First-principles data

VYB4 (#55) (r2SCAN structure, axes c < a < b) was studied in HSE06 + Boltzmann transport with a constant mean free path (remark: not checked against measurements), where its relative resistivity change in a transverse magnetic field (orbital effect, averaged over three axes, B times mean free path of 100 T nm) equals 4.3 %, its relative resistivity change in a transverse magnetic field (orbital effect, averaged over three axes, B times mean free path of 1000 T nm) equals 130 %, its orbital LMR at B × MFP = 100 T nm (mean of three axes) equals 2.2 % and its orbital LMR at B × MFP = 1000 T nm (mean of three axes) equals 28 %.
Within PBEsol + Boltzmann transport with a constant mean free path, Lu2Mo2C3 (C2/m) (r2SCAN structure, axes b < c < a) (remark: not checked against measurements) is found to have a relative resistivity change in a transverse magnetic field (orbital effect, averaged over three axes, B times mean free path of 100 T nm) of 2.4 %, a relative resistivity change in a transverse magnetic field (orbital effect, averaged over three axes, B times mean free path of 1000 T nm) of 72 %, an orbital LMR at B × MFP = 100 T nm (mean of three axes) of 1.1 % and an orbital LMR at B × MFP = 1000 T nm (mean of three axes) of 29 %.
LuB12 (Fm-3m) (r2SCAN structure) was studied in r²SCAN + Boltzmann transport with a constant mean free path (remark: not checked against measurements), where its relative resistivity change in a transverse magnetic field (orbital effect, averaged over three axes, B times mean free path of 100 T nm) equals 0.32 %, its relative resistivity change in a transverse magnetic field (orbital effect, averaged over three axes, B times mean free path of 1000 T nm) equals 14 %, its orbital LMR at B × MFP = 100 T nm (mean of three axes) equals 0.15 % and its orbital LMR at B × MFP = 1000 T nm (mean of three axes) equals 5.3 %.
Y5Ge3 (#193) (r2SCAN structure) was studied in r²SCAN + Boltzmann transport with a constant mean free path (remark: not checked against measurements), where its relative resistivity change in a transverse magnetic field (orbital effect, averaged over three axes, B times mean free path of 100 T nm) equals 2.0 %, its relative resistivity change in a transverse magnetic field (orbital effect, averaged over three axes, B times mean free path of 1000 T nm) equals 42 %, its orbital LMR at B × MFP = 100 T nm (mean of three axes) equals 0.87 % and its orbital LMR at B × MFP = 1000 T nm (mean of three axes) equals 13 %.
Within LAK + Boltzmann transport with a constant mean free path, In3Ir (#136) (r2SCAN structure) (remark: not checked against measurements) is found to have a relative resistivity change in a transverse magnetic field (orbital effect, averaged over three axes, B times mean free path of 100 T nm) of 3.2 %, a relative resistivity change in a transverse magnetic field (orbital effect, averaged over three axes, B times mean free path of 1000 T nm) of 110 %, an orbital LMR at B × MFP = 100 T nm (mean of three axes) of 2.2 % and an orbital LMR at B × MFP = 1000 T nm (mean of three axes) of 44 %.
titanium beryllide (#139) (r2SCAN structure) was studied in PBEsol + Boltzmann transport with a constant mean free path (remark: not checked against measurements), where its relative resistivity change in a transverse magnetic field (orbital effect, averaged over three axes, B times mean free path of 100 T nm) equals 1.5 %, its relative resistivity change in a transverse magnetic field (orbital effect, averaged over three axes, B times mean free path of 1000 T nm) equals 42 %, its orbital LMR at B × MFP = 100 T nm (mean of three axes) equals 1.0 % and its orbital LMR at B × MFP = 1000 T nm (mean of three axes) equals 28 %.
Within r²SCAN + Boltzmann transport with a constant mean free path, Ru2YGe2 (#139) (r2SCAN structure) (remark: not checked against measurements) is found to have a relative resistivity change in a transverse magnetic field (orbital effect, averaged over three axes, B times mean free path of 100 T nm) of 0.38 %, a relative resistivity change in a transverse magnetic field (orbital effect, averaged over three axes, B times mean free path of 1000 T nm) of 15 %, an orbital LMR at B × MFP = 100 T nm (mean of three axes) of 0.12 % and an orbital LMR at B × MFP = 1000 T nm (mean of three axes) of 4.8 %.
L21 InZrCu2 (r2SCAN structure) was studied in PBEsol + Boltzmann transport with a constant mean free path (remark: not checked against measurements), where its relative resistivity change in a transverse magnetic field (orbital effect, averaged over three axes, B times mean free path of 100 T nm) equals 0.21 %, its relative resistivity change in a transverse magnetic field (orbital effect, averaged over three axes, B times mean free path of 1000 T nm) equals 11 %, its orbital LMR at B × MFP = 100 T nm (mean of three axes) equals 0.27 % and its orbital LMR at B × MFP = 1000 T nm (mean of three axes) equals 14 %.
Ru2LaAs2 (#139) (r2SCAN structure) was studied in r²SCAN + Boltzmann transport with a constant mean free path (remark: not checked against measurements), where its relative resistivity change in a transverse magnetic field (orbital effect, averaged over three axes, B times mean free path of 100 T nm) equals 0.46 %, its relative resistivity change in a transverse magnetic field (orbital effect, averaged over three axes, B times mean free path of 1000 T nm) equals 18 %, its orbital LMR at B × MFP = 100 T nm (mean of three axes) equals 0.20 % and its orbital LMR at B × MFP = 1000 T nm (mean of three axes) equals 10 %.
In3MgSr (#119) (r2SCAN structure) was studied in r²SCAN + Boltzmann transport with a constant mean free path (remark: not checked against measurements), where its relative resistivity change in a transverse magnetic field (orbital effect, averaged over three axes, B times mean free path of 100 T nm) equals 1.0 %, its relative resistivity change in a transverse magnetic field (orbital effect, averaged over three axes, B times mean free path of 1000 T nm) equals 33 %, its orbital LMR at B × MFP = 100 T nm (mean of three axes) equals 0.28 % and its orbital LMR at B × MFP = 1000 T nm (mean of three axes) equals 9.0 %.
Hg2Sr3 (#127) (r2SCAN structure) was studied in LAK + Boltzmann transport with a constant mean free path (remark: not checked against measurements; a lower, magnetic state may exist), where its relative resistivity change in a transverse magnetic field (orbital effect, averaged over three axes, B times mean free path of 100 T nm) equals 3.8 %, its relative resistivity change in a transverse magnetic field (orbital effect, averaged over three axes, B times mean free path of 1000 T nm) equals 51 %, its orbital LMR at B × MFP = 100 T nm (mean of three axes) equals 1.6 % and its orbital LMR at B × MFP = 1000 T nm (mean of three axes) equals 18 %.
AuCu3-type In3Sc (r2SCAN structure) was studied in PBEsol + Boltzmann transport with a constant mean free path (remark: not checked against measurements), where its relative resistivity change in a transverse magnetic field (orbital effect, averaged over three axes, B times mean free path of 100 T nm) equals 1.7 %, its relative resistivity change in a transverse magnetic field (orbital effect, averaged over three axes, B times mean free path of 1000 T nm) equals 38 %, its orbital LMR at B × MFP = 100 T nm (mean of three axes) equals 1.3 % and its orbital LMR at B × MFP = 1000 T nm (mean of three axes) equals 22 %.